Simulation summary

Nd3WCr2B12 (space group Cmmm, no. 65) by r2SCAN -> shear modulus 188 GPa, Young's modulus 428 GPa
CdSiTe3 (space group P-31m, no. 162) by r2SCAN+D3 -> shear modulus 9 GPa, Young's modulus 25 GPa
CsKMgBr2Cl2 (space group Pmc2_1, no. 26) by r2SCAN -> shear modulus 9 GPa, Young's modulus 24 GPa
LaMoO3 (space group R-3, no. 148) by r2SCAN+U -> shear modulus 36 GPa, Young's modulus 99 GPa
CaHfGe2S6 (space group R3) by r2SCAN -> shear modulus 15 GPa, Young's modulus 38 GPa
Sc2AsSe (space group R-3m, no. 166) by r2SCAN -> shear modulus 59 GPa, Young's modulus 144 GPa
AgPd2Al5O8(OH)2 (space group P2/m, no. 10) by r2SCAN -> shear modulus 81 GPa, Young's modulus 209 GPa
CuZnTiO4 (space group Imma, no. 74) by r2SCAN+U -> shear modulus 63 GPa, Young's modulus 169 GPa